Calculated properties

At the r2SCAN+rVV10 level, SiHCl3 adsorbed on bare TiN(111), ending in Ti (coverage 1.08 per nm², intact) (remark: the slab's magnetism is unchecked; the slab's magnetism is probably much exaggerated; at best metastable, as a reacted form is lower in r2SCAN+rVV10) shows a net Bader charge on the adsorbate of -0.33 e, a work function change on adsorption of -1.23 eV and a magnitude of the adsorbate's Hirshfeld spin moment of 0.38 μB.
At the rev-vdW-DF2//r2SCAN+rVV10 level, the ligand transfer F* + TiCl4 → Cl* + TiFCl3, which hands Cl to a top Ga atom (originally bonded to 3 F and 2 O; already with 2 Cl in place of as many F) on fluorinated beta-Ga2O3(010), 11.6 F/nm² (1.37 nm² surface cell) (remark: not checked against measurements; the ligand ends on another atom; the surface is metastable, as it has a lower form) shows a reaction energy (from the separated reactants to the separated products) of -0.54 eV.
At the HSE06 level, an Au interstitial (Au_i) in Al7BN8 (#8) (chemically ordered alloy) (remark: a lower state may be missing; spin-orbit coupling matters here, and is left out; less sure for a partly filled d or f shell; a charge may not be stable; the carriers may be the host's own; the host's gap may be too narrow; this method missed its lab check) shows a transition level above valence band (-2/-3) of 4.53 eV and a transition level below conduction band (-2/-3) of 0.52 eV.
According to TASK, interstitial indium near the interface between amorphous Al2O3 and the underlying amorphous InGaZn4O7 (1.6 Å deep in a-InGaZn4O7 from interface 2, 5 O bonded in charge state +3, 4 O + 1 Zn bonded in charge state +1) (remark: one site in one model; a metastable level in HSE06; the glass itself may hold the carrier; includes a wider rearrangement of the stack; the defect moves or rebonds away from this site; not converged with the cell's size; the same calculation in HSE06 missed its lab check) has a transition level above valence band of amorphous InGaZn4O7 (+2/+1) of 1.47 eV.
At the transition-state theory with Eckart tunneling on ωB97M-V//ωB97X-D3(BJ) level, the gas-phase protolysis Mo((CH3)3CN)2(N(CH3)2)2 + H2O2 → Mo((CH3)3CN)2(N(CH3)2)(OOH) + HN(CH3)2 (remark: this method missed its lab check on rates; overstated, as the saddle lies below the reactants) shows a log10 of the rate constant in cm³ molecule⁻¹ s⁻¹ (100 °C, high-pressure limit) of -15.6, a log10 of the rate constant in cm³ molecule⁻¹ s⁻¹ (200 °C, high-pressure limit) of -15.7, a log10 of the rate constant in cm³ molecule⁻¹ s⁻¹ (300 °C, high-pressure limit) of -15.8 and a log10 of the rate constant in cm³ molecule⁻¹ s⁻¹ (400 °C, high-pressure limit) of -15.7.
At the r2SCAN ΔSCF on r2SCAN+rVV10 geometries level, an O atom (in C3H7O; bonded to C, and to 2 Zn of the surface) of the adsorbed product of the step Ti(OiPr)4 → Ti(OiPr)3* + OiPr* on bare wurtzite ZnO(10-10) (coverage 0.75 per nm²) (remark: not checked against measurements; the product may have lower forms) shows a core-level O 1s binding-energy shift (relative to O bonded to C and Ti in gaseous Ti(OiPr)4) of -0.62 eV, an initial-state part of the O 1s shift (relative to O bonded to C and Ti in gaseous Ti(OiPr)4) of 0.43 eV and a final-state (screening) part of the O 1s shift (relative to O bonded to C and Ti in gaseous Ti(OiPr)4) of -1.05 eV.
At the PBE0-D3(BJ)//ωB97X-D3(BJ) level, the gas-phase protolysis WH2Cp2 + PH3 → WH2(PH2)Cp + CpH (remark: the same calculation in ωB97M-V missed its lab check on activation energies) shows a transition-state enthalpy at 298 K (relative to the separated reactants, singlet path, step 2 of 2) of 170.3 kJ/mol.
According to RPBE on r2SCAN+rVV10 geometries, an MFM capacitor at V = 0 (film: Pca21 ZrO2 (001), both electrodes: TiN (111) with Ti termination) (8 cation planes thick, rock-salt TiN strained to fit the film, abrupt single-domain model, polarization counted from cubic fluorite, with 1/2 N added for each outermost cation at its top interface) (remark: not checked against measurements; a band edge is near the Fermi level in r2SCAN+rVV10, so carriers may spill into the film; electrons in the film probably pin an interface's barrier) has a difference between the polarities in the two interfaces' mean electron barrier (polarized up minus down) of 0.10 eV.
According to B3LYP-D4/C-PCM, the third transition state in the aqueous cleavage of the Si-O bond of Si(OH)3-OCH3 (a cluster model of deposited SiO2) by H3PO4 (3 further explicit waters, etchant at 1 mol/L, associative path; at this point: Si-O breaks) has a Si-O distance (bond to the leaving group) of 2.290 Å and a magnitude of the imaginary frequency of 130 cm-1.
At the r2SCAN+rVV10 on rev-vdW-DF2 geometries level, an ordered monolayer of the amine C6H7N (R-NH2 → RNH2*, R = phenyl) on bare Pt(111) (remark: this kind of calculation missed its lab check; at one density or more, not every molecule is bonded to the surface) shows a packing density with the lowest energy per molecule (out of 3.75, 4.28 and 5) of 3.75 molecules/nm².
At the rev-vdW-DF2 level, Al(CH3CH(CH2)CH3)2(iPr-amd) adsorbed on Al-terminated Ni2Al3(10-11) (iPr-amd: N,N'-diisopropylacetamidinate) (remark: some starts fell apart, so it may be short-lived) shows a shortest bond from adsorbate C to surface Al of 2.08 Å, a shortest bond from adsorbate N to surface Al of 2.05 Å, a longest Al-C bond length within the adsorbate of 2.50 Å, a longest C-C bond length within the adsorbate of 1.55 Å, a longest Al-N bond length within the adsorbate of 2.01 Å and a longest C-N bond length within the adsorbate of 1.58 Å.
According to HSE06 ΔSCF on r2SCAN geometries, Ta at the Hf position complexed with La at the Zr position (TaHf–LaZr) in HfZrO4 (HZO) (#7) (polar orthorhombic phase, Hf and Zr in alternate (001) planes, charge 0, atom: Ta with 7 O at 1.93 to 2.30 Å, part of the defect) (remark: such values missed their lab check, which had only other elements; the frozen core may make Ta's shifts 10 to 20% too large) has a core-level Ta 4f binding-energy shift (relative to Ta on Hf's site at charge +1) of -0.29 eV.
At the r2SCAN+rVV10 level, the reaction H2O → OH* + H* (dissociative adsorption) on clean Si(100) with a buckled-dimer p(2×2) reconstruction (1.18 nm² supercell) (remark: the path was followed in a higher electronic state) shows a zero-point correction to the reaction energy (from the separated reactants to the product) of 0.02 eV.
At the HSE06 on r2SCAN geometries level, an O atom (bonded to 1 In, 2 Ga and 1 Zn; to 1 In, 1 Ga and 1 Zn without the defect; 1.77 Å from the defect) at an O vacancy (charge +2; the missing O was bonded to 1 In and 2 Ga; nearest metals Ga at 1.7 Å, Ga at 2.2 Å, In at 2.3 Å, Zn at 3.1 Å and In at 3.3 Å) in amorphous indium gallium zinc oxide with an atomic ratio of In:Ga:Zn = 2:1:1 (remark: such values missed their lab check; a learned potential made the glass; includes a lasting rearrangement of the glass) shows a quadrupole coupling C_Q of ¹⁷O of 5.63 MHz.
At the r2SCAN-D4/SMD//B3LYP-D4 level, the aqueous cleavage of the Si-H bond of SiH2(GeH3)-H (a cluster model of SiGe) by OH⁻ with N(CH3)4⁺ (3 further explicit waters, etchant at 1 mol/L, its parts already together, an alternative to the lowest path found, associative path) (remark: this method missed its lab check) shows a Gibbs energy barrier at 25 °C (largest rise from the reactants or any minimum reached first) of 61.4 kJ/mol.
At the r2SCAN+rVV10 level, Gd:HfO2 in the antipolar Pbca phase, 12.5 cation% Gd, with compensating V_O on 3.12% of O sites (in-plane lattice fixed to the polar phase's (001) plane at 0% biaxial strain, most stable orientation of this phase, one Hf28Gd4O62 special quasirandom structure) shows a mean Bader charge of Gd of 2.21 e, a mean Bader charge of Hf of 2.72 e and a mean Bader charge of O of -1.37 e.
According to PBEsol ΔSCF on r2SCAN geometries, an O monovacancy complexed with Mg at the Ti position (VO–MgTi) in rutile (titanium dioxide) (charge 0, atom: O with 2 Ti at 1.85 to 1.87 Å and 1 Mg at 1.94 Å, 1.9 Å from the defect) (remark: such values missed their lab check) has a core-level O 1s binding-energy shift (relative to the perfect crystal) of -0.11 eV.
According to RPBE//rev-vdW-DF2, the reaction Ni(CH2CHCH2)(Cp)* → Ni(CH2CHCH)(Cp)* + H* on Al/Ni-terminated NiAl(110) precovered with 10.7 H per nm² (surface cell area 0.94 nm²) (remark: the barrier may be too high, as the path starts above the reactants' lowest state) has an energy of the transition state relative to the gas-phase reactant of 2.15 eV and an energy of the transition state less that on the clean surface, both relative to the gas of 0.58 eV.
According to PBEsol, La- and H-doped o-Hf0.5Zr0.5O2 (Pca2₁), La on 6.25% of cation sites and H on 3.12% of anion sites (zero external stress, random alloy modelled by one Hf15Zr15La2O62H2 SQS) (remark: not checked against measurements) has a lattice constant a of 5.265 Å, a lattice constant b of 5.064 Å and a lattice constant c of 5.092 Å.
According to RPBE//rev-vdW-DF2, the reaction MoF6* + Al* → MoF5* + AlF* on Mo(321) precovered with 5.4 Al per nm² (1.11 nm² cell) (remark: a lower minimum lies just before the saddle; further bonds break past the saddle) has an activation barrier from the separately adsorbed reactants of 0.22 eV.
At the r2SCAN ΔSCF on r2SCAN+rVV10 geometries level, a C atom (in C6H17N2OZr; bonded to 3 H and C; one of 2 alike) of the adsorbed product of the step O-Zr(NEtMe)3* + H2O → O-Zr(NEtMe)2(OH)* + HNEtMe (earlier: Zr(NEtMe)4 binds at O-H and loses NEtMe as HNEtMe) on hydroxylated (0001) slab of hexagonal La2O3 (OH coverage: 10.0 nm⁻²) (surface concentration Γ = 0.83 nm⁻²) (remark: not checked against measurements; one of several forms of this termination; the surface is metastable, as it has a lower form; the product may have lower forms) shows an initial-state part of the C 1s shift (relative to C bonded to 3 H and C in gaseous Zr(NEtMe)4) of -0.41 eV.
At the HSE06 on r2SCAN geometries level, an O atom (bonded to 2 In and 2 Zn; to 3 In and 2 Zn without the defect; 3.49 Å from the defect) at an O vacancy holding two H (charge +2; as one H on metal and a hydroxyl; the missing O was bonded to 2 In and 1 Ga; nearest metals In at 2.0 Å, In at 2.1 Å, Ga at 2.8 Å, Ga at 3.0 Å and Ga at 3.4 Å) in amorphous In-Ga-Zn oxide (In:Ga:Zn = 3:2:1) (remark: such values missed their lab check; a learned potential made the glass) shows a quadrupole coupling C_Q of ¹⁷O of -3.95 MHz.
At the ωB97M-V/SMD//B3LYP-D4 level, the 3rd TS for Si-N cleavage with H2F3⁻(aq) as the etching species and the Si(CH3)(NH2)2-NHSiH3 cluster standing in for SiCN (3 further explicit waters, etchant at 1 mol/L, associative path; at this point: Si-F forms) shows a Si-N Wiberg bond order (bond to the leaving group) of 0.70, an intrinsic atomic orbital charge on the central Si of 1.71 e, an intrinsic atomic orbital charge on the leaving N of -1.18 e and a Si-F Wiberg bond order (forming bond) of 0.12.
At the rev-vdW-DF2 level, the reaction WH2Cp2(g) + 20 O3(g) → W(s) + 10 CO2(g) + 6 H2(g) + 20 O2(g) (remark: this method missed its lab check, putting depositions too far uphill) shows an electronic reaction energy of -67.10 eV, a reaction free energy with each gas at 1 bar (200 °C) of -77.39 eV, a reaction free energy with each gas at 1 bar (300 °C) of -79.44 eV and a reaction free energy with each gas at 1 bar (400 °C) of -81.45 eV.